Calculated properties

We ran RPBE on rescaled r2SCAN geometries on a suspended (100)-oriented film, 0.73 nm in thickness, of cubic PtAl (space group P213) (6 atomic layers, both faces Al/Pt-terminated and cut 0.92 Å above the next Al/Pt layer, with 4.2 Cl atoms/nm² adsorbed in an ordered layer on the top face) (remark: not checked against measurements) and found that its adsorption energy per Cl atom relative to ½ Cl2 (negative = bound, no ZPE) is -1.80 eV.